HSE06 predicts that an O vacancy with added N near the interface of amorphous Al2O3 on amorphous InGaZn4O7 (6.4 Å into the amorphous InGaZn4O7 from interface 1) (remark: one site in one model; includes a wider rearrangement of the stack; this method missed its lab check) has a thermodynamic transition level ε(+3/+2) relative to the valence band maximum of amorphous InGaZn4O7 of 1.21 eV and a thermodynamic transition level ε(+2/+1) relative to the valence band maximum of amorphous InGaZn4O7 of 1.47 eV.